Simulation summary

1. CdHgTe2 in No. 156, (11-20) slab, thickness t = 11.5 Å: r²SCAN+rVV10 (remark: doubtful: it includes the strain energy of another functional's geometry) surface energy 0.27 J/m²
2. MoRuIrO6 in No. 156: DFT-PBEsol lowest optical phonon at the zone centre (negative if imaginary) 148.0 cm⁻¹
3. K2CuBr3 in No. 62, neutral vacant bromine site (Va_Br) (site 1 of 3), cell size N_atoms = 48: DFT (r2SCAN) mean outward shift of the defect site's first shell of neighbours -0.387 Å, largest shift of a host atom 0.387 Å
4. Pb7S4Se3 in No. 8, antimony on the lead site (Sb_Pb) (site 7 of 7), site fraction 1/21: DFT-PBEsol substitution energy 1.15 eV
5. calcium tungstate (CaWO4) in No. 141, (100) slab, thickness t = 11.0 Å: hybrid DFT (HSE06) calculated band gap 5.98 eV
6. Sr2Ni4Mg3Zn3 in Cmmm: hybrid DFT (HSE06) formation energy -0.12 eV per atom
7. Ag6SnSb in No. 123: TPSS density of states within about 0.4 eV of the Fermi level 0.289 states/eV per atom
8. CaLa3In12 in P4/mmm, neutral In-on-La antisite (site 2 of 2), 32-atom cell: DFT-PBEsol mean outward shift of the defect site's first shell of neighbours -0.033 Å, largest shift of a host atom 0.084 Å
9. VPd2, (100) surface slab, t ≈ 12 Å, outermost Pd atoms replaced with Cu: hybrid DFT (HSE06) work function 4.43 eV
10. Ba4Hg2As3P in No. 8: MACE-MPA-0 (machine-learned potential) transverse speed of sound in a polycrystal 1.655 km/s, elastic Debye temperature 171.2 K
11. Sc6Al2N in No. 225: HLE17 density of states within about 0.4 eV of the Fermi level 0.899 states/eV per atom
12. SrPtCuAs2 in No. 129: DFT-PBEsol (remark: without LO-TO splitting) highest zone-center phonon 217 cm⁻¹
13. hexagonal Pd2Ge, bismuth on the germanium site (Bi_Ge) (site 1 of 2), x_Bi = 16.7%: MVS density of states within about 0.4 eV of the Fermi level 0.205 states/eV per atom
14. Sc4C3 in No. 220, copper on the scandium site (Cu_Sc), site fraction 1/16: DFT (r2SCAN) lattice constant a 7.169 Å, mean distance from the doped site to its 3 nearest neighbours 2.026 Å, change in volume per atom -1.547 %
15. CmAs in No. 225, (001) slab, thickness t = 5.8 Å: optB86b-vdW+SOC density of states within about 0.2 eV of the Fermi level 0.228 states/eV per atom, largest spin moment on one atom 6.460 μB, largest orbital moment on one atom, in size 0.119 μB
16. Al2B4N3P3 in No. 21, neutral vacant nitrogen site (Va_N) (next to 2 B), cell size N_atoms = 48: TASK net spin moment of the cell 0.919 μB, largest spin moment on one atom 0.157 μB